Computed values

tetragonal RbCoO₂ (I4̄2d, tetragonal) | DFT (r2SCAN) | volume: 15.9 Å³/atom
orthorhombic NaAuS (Cmcm, orthorhombic) | r2SCAN+rVV10 | volume: 22.3 Å³/atom
Co2BeSi (Fm-3m) | DFT (PBEsol) | volume: 9.3 Å³/atom
hexagonal CaNb₂B₆ (P6/mmm, hexagonal) | DFT (PBE) | volume: 9.8 Å³/atom
SrCaFeOsO6 (P21) | DFT (r2SCAN) | volume: 11.8 Å³/atom
hexagonal GST225 | r2SCAN+D4 | volume: 30.0 Å³/atom
orthorhombic Ca₂Rh₄GeSb (Pmn2₁, orthorhombic) | DFT (r2SCAN) | volume: 18.6 Å³/atom
trigonal Li₈Ta₈OS₁₅ (P3m1, trigonal) | DFT (r2SCAN) | volume: 15.4 Å³/atom